## K3As (tripotassium arsenide) (space group P63/mmc)
GW (G0W0 from r²SCAN) results
theoretical bandgap energy: 0.96 eV

## MnFeAs (space group P-62m)
r²SCAN with spin-orbit coupling, self-consistent results
magnetic anisotropy constant K (r²SCAN, self-consistent): -0.37 MJ/m³
magnetocrystalline anisotropy energy (MAE) per magnetic atom from self-consistent r²SCAN calculations: -0.046 meV

## Mn2ScNbO6 (space group R3)
r²SCAN results
average volume per atom: 11.5 Å3/atom

## Ag2F5 (space group C2/m)
r²SCANh results
theoretical E_g (direct): 1.67 eV
ρ_calc: 4.48 g/cm^3

## PbPdCl6 (space group R-3m)
HSE06 results
theoretical bandgap energy: 1.60 eV

## Li6Mn4As5 (space group C2)
r²SCAN results
enthalpy of formation: -0.69 eV/atom

## ZrSeS (space group P3m1)
r²SCAN results
enthalpy of formation: -1.69 eV/atom

## KYSe2 (space group R-3m)
HSE06 results
theoretical bandgap energy: 2.77 eV

## YZrO2N (space group Pnma)
r²SCAN results
average volume per atom: 13.1 Å3/atom

## Cs2LiFeF6 (space group Pnnm)
r²SCAN+U results
remark: the magnetic order is undecided
maximum on-site magnetic moment: 4.06 μB
μ_0M: 0.00 T
energetic preference for ferromagnetism over the lowest-lying alternative ordering: 0.0 meV per magnetic atom

## LuCrFeSi2 (space group P4/nmm)
r²SCAN results
enthalpy of formation: -0.52 eV/atom

## Pt2ZrAl (space group P63/mmc)
the RPA on formation and cohesion (on PBEsol's orbitals) results
remark: from hcp Zr
ACFDT-RPA formation energy: -1.17 eV/atom